## ZrTiC2 (space group R-3m), (11-20) surface, 6.4 Å film
GGA-PBEsol results
γ<sub>surf</sub>: 3.43 J m-2

## B8 aluminum monophosphide(10-10) slab, thickness t = 18.6 Å
rVV10 results
remark: doubtful: it includes the strain energy of another functional's geometry
γ<sub>surf</sub>: 1.18 J m-2

## AgCu<sub>4</sub>Pt<sub>2</sub>(11-20) slab (space group R3m), thickness t = 4.0 Å
BEEF-vdW results
remark: doubtful: it includes the strain energy of another functional's geometry
γ<sub>surf</sub>: 1.49 J m-2

## InRu<sub>2</sub>Ta(110) slab (space group Fm-3m), thickness t = 6.7 Å
PET-OMAD-S (machine-learned potential) results
γ<sub>surf</sub>: 2.20 J m-2

## Al<sub>6</sub>CoGe<sub>2</sub>(10-10) slab (space group P-62m), thickness t = 23.0 Å
HISS results
remark: doubtful: it includes the strain energy of another functional's geometry
γ<sub>surf</sub>: 0.84 J m-2

## AgBi<sub>2</sub>F<sub>8</sub>(110) slab (space group C2/m), thickness t = 3.5 Å
GAM results
remark: doubtful: it includes the strain energy of another functional's geometry
γ<sub>surf</sub>: 0.15 J m-2

## SnY2C (10-10) surface (space group P63/mmc), 6.2 Å thick
HSE results
remark: doubtful: it includes the strain energy of another functional's geometry
γ<sub>surf</sub>: 1.29 J m-2

## BaCaLa(100) slab (space group P4/nmm), thickness t = 7.8 Å
PET-OMat-S (machine-learned potential) results
γ<sub>surf</sub>: 0.43 J m-2